Simulation summary

Formula & Space group & System & Theory & Energy relative to the unstrained cell [meV/atom] & Mean in-plane stress, positive in tension [GPa] \\
\hline
Hg2Zn2S3Te & R3m & +0.5% biaxial strain in the (11-20) plane & Stillinger-Weber (force field) & 0.412 & 0.551 \\